crystal, symmetry, case, theory, remark, surface energy σ [J/m^2]
(2 1 1)-oriented Ti6IrGa surface, "Pm-3, #200", -, GGA-PBEsol, -, 2.16
BaCuSi2BS7, P31, (0001) surface, r²SCAN, perhaps lowered by a distortion, 0.51
(3 1 1)-oriented Zr2W3Si surface, "P4332, #212", -, r²SCAN, -, 2.53
CoNi, Pmma, (100) surface, r²SCAN, -, 2.31
(2 0 1)-oriented Tl2Ge2O7 surface, "P41212, #92", -, r²SCAN, -, 0.92
(0 1 1)-oriented ZrTa2C2 surface, "Immm, #71", -, r²SCAN, -, 2.73
(0 0 1)-oriented PbHg3CdZn4Sn3O16 surface, "P1, #1", -, r²SCAN, -, 0.78
(1 0 3)-oriented MnFe6CoRhPt surface, "P4mm, #99", -, r²SCAN, -, 2.37
(1 2 1)-oriented Hf3P surface, "I-4, #82", -, r²SCAN, -, 2.10
(2 0 1)-oriented ZrNi2Be3 surface, "Cmmm, #65", non-spin-polarized, r²SCAN, -, 2.32
(1 0 0)-oriented Ti3WO surface, "Pm-3m, #221", -, r²SCAN, -, 2.02
Ti3P, P42/n, (210) surface, r²SCAN, -, 2.10
(1 1 1)-oriented Er4Ir7Ga6 surface, "Im-3m, #229", -, r²SCAN, -, 1.63
(3 1 1)-oriented InS surface, "Fm-3m, #225", -, r2SCAN+rVV10, perhaps lowered by a distortion, 0.23
(21-31)-oriented ErIr3B2 surface, "P6/mmm, #191", -, r²SCAN, -, 2.14
(0 1 2)-oriented NbW9 surface, "P2/m, #10", -, r²SCAN, -, 3.69